Calculated properties

* Gd(SeO3)Cl in Pnma: r²SCAN rms displacement at 298 K (Gd, a) 0.108 Å, rms displacement at 298 K (Gd, b) 0.084 Å, rms displacement at 298 K (Gd, c) 0.088 Å, rms displacement at 298 K (Se, a) 0.104 Å, rms displacement at 298 K (Se, b) 0.102 Å, rms displacement at 298 K (Se, c) 0.104 Å
* Au2CdF8 in P4/mcc: r²SCAN rms displacement at 298 K (Cd, c) 0.093 Å, rms displacement at 298 K (Cd, perpendicular to c) 0.107 Å, rms displacement at 298 K (Au, c) 0.104 Å, rms displacement at 298 K (Au, perpendicular to c) 0.101 Å, rms displacement at 298 K (F, c) 0.143 Å, rms displacement at 298 K (F, perpendicular to c) 0.140 Å
* In3Se4 in R-3m: r²SCAN+rVV10 rms displacement at 298 K (In, c) 0.134 Å, rms displacement at 298 K (In, perpendicular to c) 0.115 Å, rms displacement at 298 K (Se, c) 0.113 Å, rms displacement at 298 K (Se, perpendicular to c) 0.114 Å
* Sr5SeS4 in C2/m: r²SCAN+rVV10 rms displacement at 298 K (Sr, a) 0.091 Å, rms displacement at 298 K (Sr, b) 0.090 Å, rms displacement at 298 K (Sr, c) 0.091 Å, rms displacement at 298 K (Se, a) 0.090 Å, rms displacement at 298 K (Se, b) 0.091 Å, rms displacement at 298 K (Se, c) 0.090 Å
* BaSr2P2O8 in R-3m: r²SCAN rms displacement at 298 K (Ba, c) 0.065 Å, rms displacement at 298 K (Ba, perpendicular to c) 0.095 Å, rms displacement at 298 K (Sr, c) 0.087 Å, rms displacement at 298 K (Sr, perpendicular to c) 0.092 Å, rms displacement at 298 K (P, c) 0.070 Å, rms displacement at 298 K (P, perpendicular to c) 0.072 Å
* PdCaSi in P21/c: r²SCAN rms displacement at 298 K (Si, a) 0.101 Å, rms displacement at 298 K (Si, b) 0.096 Å, rms displacement at 298 K (Si, c) 0.083 Å
* Bi2SmO4Br in P4/mmm: r²SCAN rms displacement at 298 K (Br, c) 0.130 Å, rms displacement at 298 K (Br, perpendicular to c) 0.123 Å
* inverse weberite ZnFeF5·2H2O: r²SCAN+U rms displacement at 298 K (O, a) 0.123 Å, rms displacement at 298 K (O, b) 0.218 Å, rms displacement at 298 K (O, c) 0.113 Å, rms displacement at 298 K (H, a) 0.161 Å, rms displacement at 298 K (H, b) 0.226 Å, rms displacement at 298 K (H, c) 0.179 Å
* Sr2CaTe3 in Immm: r²SCAN+rVV10 rms displacement at 298 K (Te, a) 0.104 Å, rms displacement at 298 K (Te, b) 0.104 Å, rms displacement at 298 K (Te, c) 0.103 Å
* AgYBaTe2S in Cmcm: r²SCAN+rVV10 rms displacement at 298 K (Y, a) 0.088 Å, rms displacement at 298 K (Y, b) 0.099 Å, rms displacement at 298 K (Y, c) 0.101 Å, rms displacement at 298 K (Te, a) 0.099 Å, rms displacement at 298 K (Te, b) 0.095 Å, rms displacement at 298 K (Te, c) 0.096 Å
* UWB4 in Cmmm: r²SCAN rms displacement at 298 K (B, a) 0.058 Å, rms displacement at 298 K (B, b) 0.059 Å, rms displacement at 298 K (B, c) 0.064 Å
* TaB in Cmcm: r²SCAN rms displacement at 298 K (Ta, a) 0.043 Å, rms displacement at 298 K (Ta, b) 0.041 Å, rms displacement at 298 K (Ta, c) 0.040 Å, rms displacement at 298 K (B, a) 0.058 Å, rms displacement at 298 K (B, b) 0.063 Å, rms displacement at 298 K (B, c) 0.059 Å
* CuAl2Cl8 in P21/c: r²SCAN+rVV10 rms displacement at 298 K (Cu, a) 0.171 Å, rms displacement at 298 K (Cu, b) 0.184 Å, rms displacement at 298 K (Cu, c) 0.175 Å, rms displacement at 298 K (Al, a) 0.166 Å, rms displacement at 298 K (Al, b) 0.164 Å, rms displacement at 298 K (Al, c) 0.144 Å
* β-SrNH: r²SCAN rms displacement at 298 K (H, a) 0.168 Å, rms displacement at 298 K (H, b) 0.224 Å, rms displacement at 298 K (H, c) 0.147 Å
* GeRuS in Pmn21: r²SCAN rms displacement at 298 K (S, a) 0.063 Å, rms displacement at 298 K (S, b) 0.062 Å, rms displacement at 298 K (S, c) 0.058 Å
* Mg(HSeO3)2·4H2O in C2/c: r²SCAN+rVV10 rms displacement at 298 K (Se, a) 0.125 Å, rms displacement at 298 K (Se, b) 0.130 Å, rms displacement at 298 K (Se, c) 0.114 Å, rms displacement at 298 K (O, a) 0.157 Å, rms displacement at 298 K (O, b) 0.163 Å, rms displacement at 298 K (O, c) 0.156 Å
* Fe2KS3 in Cmcm: r²SCAN rms displacement at 298 K (K, a) 0.186 Å, rms displacement at 298 K (K, b) 0.217 Å, rms displacement at 298 K (K, c) 0.192 Å, rms displacement at 298 K (Fe, a) 0.119 Å, rms displacement at 298 K (Fe, b) 0.149 Å, rms displacement at 298 K (Fe, c) 0.100 Å
* Ca2LaRuO6 in Pc: r²SCAN rms displacement at 298 K (Ca, a) 0.083 Å, rms displacement at 298 K (Ca, b) 0.078 Å, rms displacement at 298 K (Ca, c) 0.087 Å, rms displacement at 298 K (La, a) 0.082 Å, rms displacement at 298 K (La, b) 0.077 Å, rms displacement at 298 K (La, c) 0.081 Å
* Sn2SiS4 in P21/c: r²SCAN+rVV10 rms displacement at 298 K (Sn, a) 0.135 Å, rms displacement at 298 K (Sn, b) 0.191 Å, rms displacement at 298 K (Sn, c) 0.137 Å, rms displacement at 298 K (Si, a) 0.120 Å, rms displacement at 298 K (Si, b) 0.117 Å, rms displacement at 298 K (Si, c) 0.103 Å
* FeSrF5 in C2/c: r²SCAN+U rms displacement at 298 K (Sr, a) 0.092 Å, rms displacement at 298 K (Sr, b) 0.094 Å, rms displacement at 298 K (Sr, c) 0.094 Å, rms displacement at 298 K (Fe, a) 0.088 Å, rms displacement at 298 K (Fe, b) 0.086 Å, rms displacement at 298 K (Fe, c) 0.086 Å
* Ge3O4 in Pbam: r²SCAN rms displacement at 298 K (Ge, a) 0.080 Å, rms displacement at 298 K (Ge, b) 0.089 Å, rms displacement at 298 K (Ge, c) 0.073 Å, rms displacement at 298 K (O, a) 0.086 Å, rms displacement at 298 K (O, b) 0.097 Å, rms displacement at 298 K (O, c) 0.073 Å
* VMgF4 in Cmmm: r²SCAN+U rms displacement at 298 K (F, a) 0.100 Å, rms displacement at 298 K (F, b) 0.113 Å, rms displacement at 298 K (F, c) 0.088 Å
* CsK2HoP2O8 in P-3m1: r²SCAN rms displacement at 298 K (Cs, c) 0.106 Å, rms displacement at 298 K (Cs, perpendicular to c) 0.136 Å, rms displacement at 298 K (K, c) 0.155 Å, rms displacement at 298 K (K, perpendicular to c) 0.115 Å, rms displacement at 298 K (Ho, c) 0.092 Å, rms displacement at 298 K (Ho, perpendicular to c) 0.068 Å
* GaRh5Mg2B2 in P4/mbm: r²SCAN rms displacement at 298 K (B, c) 0.067 Å, rms displacement at 298 K (B, perpendicular to c) 0.078 Å
* SrSiF in R-3m: r²SCAN rms displacement at 298 K (Sr, c) 0.084 Å, rms displacement at 298 K (Sr, perpendicular to c) 0.089 Å, rms displacement at 298 K (Si, c) 0.080 Å, rms displacement at 298 K (Si, perpendicular to c) 0.084 Å, rms displacement at 298 K (F, c) 0.100 Å, rms displacement at 298 K (F, perpendicular to c) 0.105 Å
* Ba3CaSi2 in Ibam: r²SCAN rms displacement at 298 K (Ba, a) 0.148 Å, rms displacement at 298 K (Ba, b) 0.128 Å, rms displacement at 298 K (Ba, c) 0.161 Å, rms displacement at 298 K (Ca, a) 0.120 Å, rms displacement at 298 K (Ca, b) 0.122 Å, rms displacement at 298 K (Ca, c) 0.113 Å
* MnYSi in P4/nmm: r²SCAN rms displacement at 298 K (Y, c) 0.072 Å, rms displacement at 298 K (Y, perpendicular to c) 0.072 Å, rms displacement at 298 K (Mn, c) 0.072 Å, rms displacement at 298 K (Mn, perpendicular to c) 0.078 Å, rms displacement at 298 K (Si, c) 0.084 Å, rms displacement at 298 K (Si, perpendicular to c) 0.073 Å
* CoNbB2 in Pnma: r²SCAN rms displacement at 298 K (Nb, a) 0.053 Å, rms displacement at 298 K (Nb, b) 0.047 Å, rms displacement at 298 K (Nb, c) 0.050 Å, rms displacement at 298 K (Co, a) 0.051 Å, rms displacement at 298 K (Co, b) 0.066 Å, rms displacement at 298 K (Co, c) 0.052 Å
* AlZn2AgO4 in I-42m: r²SCAN rms displacement at 298 K (Ag, c) 0.150 Å, rms displacement at 298 K (Ag, perpendicular to c) 0.119 Å, rms displacement at 298 K (Zn, c) 0.100 Å, rms displacement at 298 K (Zn, perpendicular to c) 0.087 Å, rms displacement at 298 K (Al, c) 0.078 Å, rms displacement at 298 K (Al, perpendicular to c) 0.077 Å
* gurimite (V2Ba3O8): r²SCAN rms displacement at 298 K (Ba, c) 0.081 Å, rms displacement at 298 K (Ba, perpendicular to c) 0.115 Å, rms displacement at 298 K (V, c) 0.074 Å, rms displacement at 298 K (V, perpendicular to c) 0.081 Å, rms displacement at 298 K (O, c) 0.109 Å, rms displacement at 298 K (O, perpendicular to c) 0.134 Å
* AgZr2P3O12 in R-3c: r²SCAN rms displacement at 298 K (O, c) 0.117 Å, rms displacement at 298 K (O, perpendicular to c) 0.116 Å
* SnCrO4 in C2/m: r²SCAN+U rms displacement at 298 K (Cr, a) 0.057 Å, rms displacement at 298 K (Cr, b) 0.054 Å, rms displacement at 298 K (Cr, c) 0.056 Å, rms displacement at 298 K (Sn, a) 0.059 Å, rms displacement at 298 K (Sn, b) 0.058 Å, rms displacement at 298 K (Sn, c) 0.049 Å